{"formula": "cubic BN (F-43m) with Si/(Si+N) = 1.56% (1.3×10²¹ cm⁻³)", "case": "ordered neutral dopants, r2SCAN lattice parameters of the pristine host, site symmetry 3m, spin-orbit coupling neglected", "xc": "TASK on r²SCAN geometries", "remark": "not checked against measurements; another form is close in energy, and other methods may prefer it; one dopant per cell can't show mixed charge states", "number of itinerant carriers in the host bands per dopant": 0.00}
{"formula": "MgZnO₂ (Pmc2₁) with 12.5% Nb substitution for Zn (2.6×10²¹ cm⁻³)", "case": "ordered alloy, periodic neutral dopants, undoped r2SCAN lattice, site symmetry m, no SOC", "xc": "HSE06 on r²SCAN geometries", "remark": "not checked against measurements; the host is distorted throughout the cell; another form is close in energy, and other methods may prefer it; one dopant per cell can't show mixed charge states", "number of itinerant carriers in the host bands per dopant": 0.00}
{"formula": "GaAs (F-43m) with F on 6.25% of the As sites (1.4×10²¹ cm⁻³)", "case": "periodically arranged neutral dopants, cell fixed to the undoped r2SCAN one, site point group mm2, spin-orbit interaction omitted", "xc": "LAK on r²SCAN geometries", "remark": "not checked against measurements; the host is distorted throughout the cell; one dopant per cell can't show mixed charge states", "number of itinerant carriers in the host bands per dopant": 0.00}
{"formula": "rutile-phase GeO₂ (space group P42/mnm) with 4.17% of the Ge atoms replaced by Hf (1.5×10²¹ cm⁻³)", "case": "periodic charge-neutral doping, pristine r2SCAN lattice constants, SOC not included", "xc": "TASK on r²SCAN geometries", "remark": "not checked against measurements", "number of itinerant carriers in the host bands per dopant": 0.00}
{"formula": "bismuth-doped InSb (F-43m) with a dopant concentration of 9.0×10²⁰ atoms/cm³ (6.25% of the antimony replaced)", "case": "neutral dopants in a periodic supercell, lattice constants fixed at the undoped r2SCAN+rVV10 values, without SOC", "xc": "r2SCAN", "remark": "not checked against measurements", "number of itinerant carriers in the host bands per dopant": 0.00}
{"formula": "substitutionally Hf-doped Zn₂SnO₄ (P₄₁₂₂) (12.5% of Sn sites, 1.5×10²¹ cm⁻³)", "case": "periodic charge-neutral doping, pristine r2SCAN lattice constants, SOC not included", "xc": "TASK on r²SCAN geometries", "remark": "not checked against measurements", "number of itinerant carriers in the host bands per dopant": 0.00}
{"formula": "GaN:Bi (P6_3mc, N_Bi = 6.1×10²⁰ cm⁻³, substitutional on 1.39% of the N sublattice)", "case": "periodic charge-neutral doping, pristine r2SCAN lattice constants, SOC not included", "xc": "TASK on r²SCAN geometries", "remark": "not checked against measurements", "number of itinerant carriers in the host bands per dopant": 0.00}